Calculated properties

Within HSE06 hybrid DFT, orthorhombic CaVO3 (Pnma) is found to have a volume of 10 Å³ per atom.

CrRh$_{2}$S$_{4}$ (Fd$\bar{3}$m) was studied in PBEsol+DMFT, where its largest lasting moment of a d shell in the paramagnet equals 3.965 μB and its largest instantaneous moment of a d shell equals 4.107 μB.